Computed values

formula & system & method & remark & result \\
\hline
bare Mo(110) & surface Mo atom (bonded to 10 Mo, and to 2 C of the adsorbate; level with the adsorbate-free surface's top heavy atom; one of 2 alike) beside intact adsorbed MgCp2, coverage 0.89 per nm² & r2SCAN on r2SCAN+rVV10 geometries & partly dissociated, with a bond stretched by over 18% & Mo Bader charge (ground state) 0.26 e; Bader charge of Mo with the core hole (hole charge included) -0.21 e \\
hydrogen-passivated Si(100)-2×1 surface with a single H on every dimer atom & Mo atom (in Cl4HMo; bonded to H and 4 Cl) of reacted MoOCl4 (split into Cl4Mo (on H) and O (on Si)), adsorption density 0.85 nm⁻² & r2SCAN on r2SCAN+rVV10 geometries & other products may be lower & Mo Bader charge (ground state) 1.78 e; ground-state spin moment localized on Mo 1.59 μ_B \\